First-principles data

crystal & space group & system & functional & remark & result \\
\hline
MoN & Pnma & Os migration by the vacancy mechanism, on Mo's site, paired with a vacancy of Mo, axes b < c < a & RPBE on r²SCAN geometries & not checked against measurements; the perfect host can distort, which makes this less sure; activation energies built on it missed their lab check & migration barrier (along [100]) 2.88 eV; upper bound on the migration barrier (in all three dimensions) 2.89 eV; top of the highest hop in which the guest moves (above the lowest guest-vacancy pair) 1.44 eV \\
AlCTi2 & #194 & migration of the rhodium interstitial & optB86b-vdW on r²SCAN geometries & not checked against measurements & migration barrier (within the (001) plane) 0.51 eV; upper bound on the migration barrier (in all three dimensions) 7.74 eV; solution energy at the highest saddle (against bulk Rh) 0.34 eV \\
CMo & #187 & migration of the rhenium interstitial & PBEsol on r²SCAN geometries & not checked against measurements & migration barrier (within the (001) plane) 2.87 eV; upper bound on the migration barrier (in all three dimensions) 4.09 eV; solution energy at the highest saddle (against bulk Re) 11.89 eV; energy of the true interstitial above the lowest form, where it takes a host atom's site 0.27 eV; migration barrier as a true interstitial, never resting on a host atom's site 2.61 eV \\
Mo3Si & #223 & cobalt diffusing by the vacancy mechanism, substituting for Mo, as a complex with a vacant Mo site & r2SCAN & not checked against measurements; an upper bound; activation energies built on it missed their lab check & migration barrier (in all three dimensions) 2.19 eV; top of the highest hop in which the guest moves (above the lowest guest-vacancy pair) 1.25 eV \\
Ta4N3 & I4/mmm & Ti migration by the interstitial mechanism, vacancy-ordered rock-salt structure & optB86b-vdW on r²SCAN geometries & not checked against measurements & migration barrier (within the (001) plane) 2.50 eV; migration barrier (in all three dimensions) 2.68 eV; solution energy at the highest saddle (against bulk Ti) 8.99 eV \\
B2Hf & #191 & bismuth diffusing by the vacancy mechanism, substituting for Hf, as a complex with a vacant Hf site & r2SCAN & not checked against measurements; an upper bound; activation energies built on it missed their lab check & migration barrier (within the (001) plane) 5.83 eV; upper bound on the migration barrier (in all three dimensions) 8.96 eV; top of the highest hop in which the guest moves (above the lowest guest-vacancy pair) 1.15 eV \\
Ir & #225 & beryllium diffusing by the vacancy mechanism, substituting for Ir, as a complex with a vacant Ir site & PBEsol on r²SCAN geometries & not checked against measurements & migration barrier (in all three dimensions) 1.90 eV; top of the highest hop in which the guest moves (above the lowest guest-vacancy pair) 0.30 eV; solute-vacancy binding energy (positive if they attract) -0.12 eV \\
alpha-quartz GeO2 & #152 & V_O-mediated C_O diffusion, path: the lowest for long-range travel along one line, charge -2 & HSE06 & not checked against measurements & migration barrier 2.96 eV \\
diffusion of the N self-interstitial in bulk rock-salt TiN & - & - & r2SCAN & not checked against measurements & migration barrier 0.64 eV \\
Si2Ti & #63 & migration of the ruthenium interstitial, a < c < b & optB86b-vdW on r²SCAN geometries & not checked against measurements & migration barrier (along [100]) 3.20 eV; upper bound on the migration barrier (within the (010) plane) 3.30 eV; upper bound on the migration barrier (in all three dimensions) 4.25 eV; solution energy at the highest saddle (against bulk Ru) 4.19 eV \\
AlIr & #221 & vacancy-mediated aluminum self-diffusion, host-atom diffusion & optB86b-vdW on r²SCAN geometries & not checked against measurements; an upper bound; activation energies built on it missed their lab check & migration barrier (in all three dimensions) 2.21 eV \\
MoSi2 & #139 & rhenium diffusing by the vacancy mechanism, substituting for Mo, as a complex with a vacant Mo site & RPBE on r²SCAN geometries & not checked against measurements; a structure wasn't relaxed in its final electronic state; an upper bound; activation energies built on it missed their lab check & migration barrier (within the (001) plane) 5.99 eV; upper bound on the migration barrier (in all three dimensions) 8.56 eV; top of the highest hop in which the guest moves (above the lowest guest-vacancy pair) 5.99 eV \\
CZr & #225 & tungsten diffusing by the vacancy mechanism, substituting for Zr, as a complex with a vacant Zr site & PBEsol on r²SCAN geometries & not checked against measurements; a lower path may be missing; activation energies built on it missed their lab check & migration barrier (in all three dimensions) 6.12 eV; top of the highest hop in which the guest moves (above the lowest guest-vacancy pair) 6.12 eV \\
diffusion of the interstitial N along the coincidence interface of Al-terminated θ-CuAl2(001) with N-terminated WC-type TaN(0001) & - & 3:15 lattice match, 15° rotation, strains of 0.1% and -3.7% in TaN & RPBE & the same calculation in r2SCAN missed its lab check; an idealized interface; some host atoms leave their sites in the lowest form & migration barrier (along [010]) 1.55 eV; migration barrier (along [-100]) 1.55 eV; migration barrier in the easiest direction minus the bulk's 0.05 eV; migration barrier in the easiest direction minus the bulk's, plus the segregation energy -0.16 eV \\
AlN2Ti & #141 & migration of the rhenium interstitial, chemically ordered alloy & r2SCAN & not checked against measurements & migration barrier (in all three dimensions) 1.72 eV; solution energy at the highest saddle (against bulk Re) 13.04 eV \\
Re & #194 & beryllium diffusing by the vacancy mechanism, substituting for Re, as a complex with a vacant Re site & r2SCAN & not checked against measurements & migration barrier (in all three dimensions) 1.52 eV; top of the highest hop in which the guest moves (above the lowest guest-vacancy pair) 1.24 eV; solute-vacancy binding energy (positive if they attract) 0.13 eV \\